formula; symmetry; case; theory; result
Pb8S6SeTe; P2/m, no. 10; Li substitutional on Pb (Li_Pb) (site 3 of 4), 1 out of 16; MACE-MPA-0 (machine-learned potential); substitutional energy -0.79 eV
Zr2Nb2C3; R3m; neutral C interstitial, 28-atom cell, from the pure elements; PET-OMat-S (machine-learned potential); formation energy -2.01 eV
MgCd2Cl6; C2/m; sheet, 1 layer; r²SCAN+D4; EA 3.49 eV
orthorhombic perovskite InBiO3; Pna21, no. 33; (100) surface plane, d_slab = 8.9 Å; PBEsol; EA 3.81 eV